Compound & Space group & Case & Method & Remark & Formation energy [eV] \\
\hline
monoclinic Sr$_2$CaPt$_8$Pd intermetallic & C2/m & point defect $\mathrm{Sr_{i}}$ (q = 0), 36-atom cell, from the pure elements & PBEsol & - & 1.4 \\
hexagonal MgAg$_6$Bi intermetallic & P$\bar{6}$m2 & point defect $\mathrm{V_{Ag}}$ (q = 0) (site 1 of 2), 24-atom cell, from the pure elements & HSE06 & doubtful: it includes the strain energy of another functional's geometry & 0.5 \\
Y2ZrO5 & C2/c & neutral Zr vacancy, 32-atom cell, from the pure elements & PET-OMat-S (machine-learned potential) & doubtful: the cell, or its vacuum, may be too small for this result & 14.9 \\
cubic ZrCuGa intermetallic & F$\bar{4}$3m & point defect $\mathrm{Zr_{Ga}}$ (q = 0), 48-atom cell, from the pure elements & r2SCAN+SOC & - & 4.1 \\
WNi7 & P-6m2 & neutral W-on-Ni antisite (site 3 of 3), 24-atom cell, W-rich & r2SCAN & - & 0.7 \\
Ti2TaGe2 & P4/mbm & neutral Ti vacancy, 30-atom cell, from the pure elements & PBEsol & - & 3.3 \\
monoclinic Zr$_3$HfSeTe$_7$ & Pm & point defect $\mathrm{V_{Te}}$ (q = 0) (site 4 of 7), 24-atom cell, from the pure elements & SCAN+rVV10 & doubtful: it includes the strain energy of another functional's geometry & 3.1 \\
monoclinic hafnium titanium copper silicide Hf$_2$TiCu$_4$Si$_4$ & C2/m & point defect $\mathrm{Cu_{Si}}$ (q = 0) (next to 6 Cu, 2 Hf and 1 Ti), 33-atom cell, from the pure elements & PBEsol & - & 1.0 \\